First-principles data

compound, space group, functional, formation energy [eV per atom]
AuCa2P, "R3m, rhombohedral", RPA@r2SCAN, -0.9
CsTlF2, Amm2, DFT-r2SCAN, -2.3